## reaction of Nb(CH3O)5 with N2H4 to form Nb(NH2NH)(CH3O)4 and CH3OH in the gas phase
ωB97X-D3(BJ) results
first reactant's reacting Nb–O bond length: 1.90 Å
Mayer bond order of the reacting Nb-O bond in the first reactant: 0.96
net charge on the Nb atom in reactant 1 by Hirshfeld partitioning: 1.00 e
bond distance d(H–N) (reactant 2, reacting bond): 1.02 Å
Mayer bond order in reactant 2 of the H–N bond involved in the reaction: 0.99